Computed values

Task: estimate the rev-vdW-DF2//r²SCAN+rVV10 result for Ge(100)(2×1)-H (one H atop each dimer atom) with 4.7 Br per nm² substituted for H (simulation cell with a 1.28 nm² cross-section parallel to the surface) (remark: r2SCAN+rVV10 missed its lab check on level shifts).
Answer: shift of the vacuum level from the unmodified surface (against the potential deep in the slab) 1.02 eV